DFT results

the polar Pca2₁ phase of ZrO2 with 6.25 cat.% Mg and compensating vacancies on 3.12% of O sites ((001) film, biaxial strain ε = 0%, one Zr30Mg2O62 quasirandom cell, lowest-lying unconstrained +P to −P path found, 32 f.u.) was studied in HSE06 on r²SCAN+rVV10 geometries (remark: not checked against measurements; the polar phase is strongly distorted; its saddle is one of uniform reversal), where its polarization switching barrier equals 12.7 meV per formula unit. the polar Pca2₁ phase of HfO2 with 3.12 cat.% Be and compensating vacancies on 1.56% of O sites ((001) film, biaxial strain ε = +2%, one Hf31BeO63 quasirandom cell, lowest-lying unconstrained +P to −P path found, 32 f.u.) was studied in HSE06 on r²SCAN+rVV10 geometries (remark: not checked against measurements; the path passes a structure below both polar states), where its polarization switching barrier equals 15.5 meV per formula unit. the polar Pca2₁ phase of HfO2 with 6.25 cat.% Y and compensating vacancies on 1.56% of O sites ((001) film with ε_xx = ε_yy = +1% in the film plane, one Hf30Y2O63 SQS supercell, homogeneous reversal, former spacer layers carrying the polarization afterwards and former polar layers acting as spacers) was studied in r²SCAN (remark: not checked against measurements), where its polarization switching barrier equals 27.0 meV per formula unit, its energy of the switched state referenced to the as-built state, dopants staying on the same sites equals 12.8 meV per formula unit and its spontaneous polarisation along c, taken as half the switched charge equals 43.4 μC cm⁻². wz-ZnO with a cation-site Be concentration of 25% ((0001) film, biaxial strain ε = -2%, one Zn36Be12O48 quasirandom cell, lowest-lying unconstrained +P to −P path found, 48 f.u.) was studied in PBEsol (remark: not checked against measurements), where its polarization switching barrier equals 48.2 meV per formula unit. Within PBEsol, wurtzite AlN alloyed with In and Gd at 16.7% and 16.7% of the cation sites, respectively (fully relaxed, one Al32In8Gd8N48 SQS, uniform switching through the layered hexagonal (P6_3/mmc) structure) (remark: not checked against measurements) is found to have a polarization switching barrier of 243.5 meV per formula unit, an energy of the switched state referenced to the as-built state, dopants staying on the same sites of -0.2 meV per formula unit and a spontaneous polarisation along c, taken as half the switched charge of 117.0 μC cm⁻². Within HSE06 on r²SCAN+rVV10 geometries, wurtzite ZnO with Y on 4.17% of the cation sites and compensating vacancies on 2.08% of the cation sites (stress-free, one quasi-random Zn45Y2O48 cell, uniform polarization reversal through the layered hexagonal structure) (remark: not checked against measurements; includes an atom's hop to another site) is found to have a polarization switching barrier of 136.0 meV per formula unit. the polar o-phase of ZrO2 (Pca2₁) ((011) film, ε_biax = -2%, homogeneous ferroelectric switching with a tetragonal intermediate structure) was studied in HSE06 on r²SCAN+rVV10 geometries (remark: not checked against measurements), where its polarization switching barrier equals 34.2 meV per formula unit. Within r²SCAN, polar orthorhombic (Pca21) Hf0.5Zr0.5O2 with Sr on 6.25% of the cation sites and compensating vacancies on 3.12% of the O sites ((001) film at -2% biaxial strain, one quasi-random Hf15Zr15Sr2O62 cell, lowest unconstrained path found for polarization reversal in 32 formula units) (remark: not checked against measurements; the path passes a structure below both polar states) is found to have a polarization switching barrier of 12.7 meV per formula unit. Si,Sn-codoped polar orthorhombic ZrO2 (Pca2₁) with 3.12% Si and 3.12% Sn on the cation sites (σ = 0, one Zr30SiSnO64 SQS supercell, coherent polarization reversal with polar/spacer layer exchange) was studied in PBEsol (remark: not checked against measurements), where its polarization switching barrier equals 17.2 meV per formula unit, its energy of the switched state referenced to the as-built state, dopants staying on the same sites equals 1.8 meV per formula unit and its spontaneous polarisation along c, taken as half the switched charge equals 42.3 μC cm⁻². Within r²SCAN+rVV10, the polar Pca2₁ phase of Hf0.5Zr0.5O2 with 6.25 cat.% Er and compensating vacancies on 1.56% of O sites ((111) film, biaxial strain ε = -2%, one Hf15Zr15Er2O63 quasirandom cell, lowest-lying unconstrained +P to −P path found, 32 f.u.) (remark: not checked against measurements) is found to have a polarization switching barrier of 33.0 meV per formula unit. Within PBEsol, the polar Pca2₁ phase of HfO2 with 12.5 cat.% Gd and compensating vacancies on 3.12% of O sites (biaxially strained (+2%) (001) film, single Hf28Gd4O62 SQS, coherent polarization reversal, O-crossing path through Pbcm (cation planes traversed)) (remark: not checked against measurements) is found to have a polarization switching barrier of 179.7 meV per formula unit, an energy of the switched state referenced to the as-built state, dopants staying on the same sites of 24.8 meV per formula unit and a spontaneous polarisation along c, taken as half the switched charge of 70.3 μC cm⁻².